{"formula": "cubic perovskite AlLaO3", "case": "+2.4% biaxial strain in (001), no Poisson relaxation", "xc": "CHGNet 0.3.0 (machine-learned potential)", "remark": "without LO-TO splitting", "maximum zone-center phonon frequency (no LO-TO splitting) [cm-1]": 610}